bare, unpassivated amorphous InGaZnO<sub>4</sub>, surface In atom (bonded to 4 O, and to O of the adsorbate; 1.2 Å below the adsorbate-free surface's top heavy atom) beside reacted hexafluoroacetylacetone (enol) (split into C5HF6O2 (on In and Zn) and H (on O)), surface coverage 0.86 nm⁻² by r²SCAN ΔSCF on r²SCAN+rVV10 geometries (remark: its lab check passed, but had no case like this; one small patch, and a learned potential made the glass; its calibration, in a metal, may not carry over; other products may be lower) → In 3d5/2 core ionization energy (relative to the vacuum level of the surface with no adsorbate, calibrated using one experimental peak) 450.94 eV